According to DFT (r2SCAN), an O atom (bonded to 4 In; 3.18 Å from the defect) at interstitial H (charge +1; as a hydroxyl; nearest metals In at 2.6 Å, Zn at 2.6 Å, In at 2.7 Å, In at 2.9 Å and In at 3.0 Å) in amorphous InZnO_x (In/Zn = 1/1) (remark: not checked against measurements; a learned potential made the glass; includes a lasting rearrangement of the glass; without the cell's charged background, about 0.2 eV higher per unit of positive charge; with the core hole its sign may differ) has an O 1s XPS binding energy shift (initial-state approximation) referenced to the mean of all O sites in the defect-free film of 0.11 eV and an O 1s binding energy shift in the initial-state approximation, relative to the same atom without the defect of 0.14 eV. According to r²SCAN + defect scattering theory, off-center F_Si in zirconium disilicide (space group Cmcm) (Wyckoff 4c site of Si, shortest interatomic distance 2.39 Å (to Si)) (remark: not checked against measurements; another form has nearly the same energy) has a direction-averaged residual resistivity per atomic percent in the dilute limit of 45.6 μΩ cm per at.%, a Δρ0,a/c in the dilute limit of 35.5 μΩ cm per at.%, a specific residual resistivity along the b axis (dilute limit) of 70.5 μΩ cm per at.% and a specific residual resistivity along the c axis (dilute limit) of 30.9 μΩ cm per at.%. According to B2GP-PLYP-D3(BJ)//ωB97X-D3(BJ), the reaction Al(CF3)(g) → Al(g) + CF3(g) (remark: not checked against measurements) has a BDE at 0 K of 3.00 eV. At the HSE06-D3(BJ)//r²SCAN+rVV10 level, the etch step *Ti + *OH + HCl(g) + H2O(g) → *Ti-Cl + H2O(g) + H2O(g) (HCl turning OH into H2O, with H2O as the proton's relay) on anatase TiO2(001) with 4.7 terminal OH groups per nm², hydroxylated (surface area of 1.28 nm² per cell) (remark: not checked against measurements; a barrierless path may exist; a higher saddle may lie on the way; the saddle covers only a later part of the step; the saddle covers only part of the step) shows an Ea,rev (from the adsorbed products) of 0.41 eV. According to transition-state theory on optB88-vdW//r²SCAN+rVV10, the reaction RuCp2 → C10H9Ru* + H* (by C-H scission; RuCp2 = bis(cyclopentadienyl)ruthenium) at a full inhibitor layer of trimethoxy(propyl)silane (bound by Si(nPr)(OMe)3 → SiC6H15O3* + ½ H2; 1.9 per nm²), less one molecule per cell, on pristine Ru(0001) (1.57 nm² supercell, gas pressure 10 Pa) (remark: not checked against measurements; from a constrained structure, not a true saddle; the top may be a constrained point on the way into the layer; with estimated vibrations) has an Arrhenius activation energy referenced to the adsorbed state at 250 °C of 0.81 eV, a log10 of the surface reaction rate constant relative to the adsorbed state, k in s⁻¹, T = 250 °C of 4.2, a log10 kr (reverse reaction, kr in s⁻¹) at 250 °C of -0.9 and a log10 of the fraction of impinging molecules that react at 250 °C of -2.0. According to DFT (LDA), the polar orthorhombic Pca21 phase of ZrO2 in which lanthanum replaces 6.25% of the cations, filling consecutive cation planes normal to c one at a time, and 1.56% of the oxygen atoms are removed for charge balance (uniform P → −P switching, polar ↔ spacer layer conversion, unstressed Zr30La2O63 cell) (remark: not checked against measurements) has a polarization switching barrier of 37.2 meV per formula unit, an E_reversed − E_initial (dopants fixed in place) of 14.2 meV per formula unit and a spontaneous polarization Ps (half the switched charge along c) of 52.1 μC/cm². According to DFT (r2SCAN), an O atom (bonded to 2 In and 1 Ga; 3.32 Å from the defect) at an O vacancy (charge +2; the missing O was bonded to 1 In and 2 Ga; nearest metals Ga at 1.9 Å, Ga at 2.0 Å, In at 2.4 Å, Ga at 3.3 Å and Ga at 3.5 Å) in amorphous InGaZnO4 of low density (4.75 g/cm³) (remark: not checked against measurements; a learned potential made the glass; without the cell's charged background, about 0.2 eV higher per unit of positive charge; with the core hole its sign may differ) has an O 1s XPS binding energy shift (initial-state approximation) referenced to the mean of all O sites in the defect-free film of 0.32 eV and an O 1s binding energy shift in the initial-state approximation, relative to the same atom without the defect of 0.18 eV. At the r²SCAN+rVV10 level, the band of the rock of SiH3 bonded to Ge (2 modes per cell) at the reacting site after the step SiH4(g) → SiH3* + H* (at the two atoms of one dimer (bare Ge and bare Ge)) on otherwise H-passivated Si(001)-(2×1) surface (in-plane cell area of 2.4 nm²) (remark: the product may have lower forms) shows a harmonic vibrational frequency (intensity-weighted average) of 507 cm⁻¹ and a harmonic frequency with H replaced by D of 379 cm⁻¹. At the RPBE level, an As dangling bond (back-bonds to one As, one Ga and one In) near Al2O3 on In0.5Ga0.5As(001) with an As-terminated surface (1.4 Å into the In0.5Ga0.5As from interface 2, the lower As-terminated (001) face of In0.5Ga0.5As against Al2O3, total charge 0, reaction: As• + NH3 → As-NH2 + H) (remark: one path at one site in one model; the bonds that change differ from those named; the released atom ends up bonded, not free; not checked against measurements) shows a formation energy of the initial state from the neutral dangling bond and gas-phase NH3 of -0.01 eV and a transition-state energy relative to the isolated neutral dangling bond and gas-phase NH3 of 0.87 eV. At the PBE0-D3(BJ) level, the gas-phase reaction RhI3 + H2 → RhHI2 + HI (remark: not checked against measurements; a ground state's spin is unsure) shows a reaction enthalpy change, ΔH_rxn (298 K) of 51.3 kJ mol⁻¹ and an entropy change of the reaction at 298 K and 1 bar of 40 J/(mol K). At the DFT (r2SCAN) level, Al on Ga's site in zinc-blende GaSb (space group F-43m) (neutral) shows a direction-independent on-site spring constant k of aluminum of 8.4 eV/Å². According to DD-PBE0 on HSE06 geometries, Mg on Al's site next to a vacancy of Al in alpha-Al2O3 (space group R-3c) (charge -1, spin 1/2, about C1 symmetry, nucleus: Al with 6 O at 1.82 to 1.99 Å, 1.92 Å from the atom with the most spin) (remark: the ground state is unsure) has a ²⁷Al quadrupolar coupling constant of 3.28 MHz and an atomic spin population (Voronoi partitioning) of -0.007 electrons.